Computed values

a Si dangling bond (backed by two O and one Si) with added S near the interface of SiO2 on Si0.75Ge0.25(110) strained to Si (1.4 Å from interface 1 on the amorphous SiO$_{2}$ side) was studied in HISS (remark: one site in one model; one charge is only metastable; a lower structure may be missing; the passivant also bonds to other atoms; the same calculation in HSE06 missed its lab check), where its transition level above valence band of Si0.75Ge0.25 (0/-1) equals -0.20 eV.